With LAK on r2SCAN geometries, we obtain for an O atom (bonded to 1 In and 2 Ga; 3.15 Å from the defect) at interstitial H (charge +1; as a hydroxyl; nearest metals Ga at 2.4 Å, Zn at 2.4 Å, In at 3.1 Å, Ga at 3.3 Å and Ga at 3.3 Å) in low-density a-InGaZnO₄ (ρ = 5.24 g/cm³) (remark: such values missed their lab check; a learned potential made the glass) an electric quadrupole coupling constant C_Q of the O-17 nucleus of 5.02 MHz.